Computed values

1. ordered Ta$_{0.2}$Nb$_{0.8}$C (R$\bar{3}$m), lattice fixed to that of TaNb$_{4}$N$_{5}$: PBE density of states within about 0.2 eV of the Fermi energy 0.369 states/eV per atom